Simulation summary

## NH at an sulfur site in freestanding monolayer 2H-WS₂
rev-vdW-DF2 results
remark: not checked against measurements
formation energy when neutral (from N2 gas, H2 gas and α-S): -0.01 eV